Computed values

Formula  Symmetry  System  Functional  Result
D022 VAl3  -  partner: Mg(0001)  r2SCAN+rVV10  adhesion energy per unit area on Mg(0001) calculated with r2SCAN+rVV10 1.82 J m-2; wetting ratio with the magnesium (0001) surface calculated using r2SCAN with the rVV10 van der Waals correction 1.29; interface energy with Mg(0001) (r2SCAN+rVV10) 0.79 J m-2
Y3Ga2Te2  P-6m2  partner: Mg(0001)  r2SCAN+rVV10  adhesion energy per unit area on Mg(0001) calculated with r2SCAN+rVV10 1.61 J m-2; wetting ratio with the magnesium (0001) surface calculated using r2SCAN with the rVV10 van der Waals correction 1.14
MgZr3N  No. 156  -  r2SCAN+rVV10  adhesion energy per unit area on Mg(0001) calculated with r2SCAN+rVV10 2.79 J m-2; wetting ratio with the magnesium (0001) surface calculated using r2SCAN with the rVV10 van der Waals correction 1.97
Ta6CN2  P312  partner: Mg(0001)  r2SCAN+rVV10  adhesion energy per unit area on Mg(0001) calculated with r2SCAN+rVV10 3.38 J m-2
Sc6In2O  No. 164  partner: Mg(0001)  r2SCAN+rVV10  adhesion energy per unit area on Mg(0001) calculated with r2SCAN+rVV10 1.89 J m-2; wetting ratio with the magnesium (0001) surface calculated using r2SCAN with the rVV10 van der Waals correction 1.34